Calculated properties

r²SCAN+rVV10 gives the Fe$_{In}$ defect in monoclinic In$_{2}$Ge$_{2}$O$_{7}$ (on 1 of 8 sublattice sites) a total magnetization of the cell of 5 Bohr magnetons and a largest on-site spin moment of 4.067 Bohr magnetons.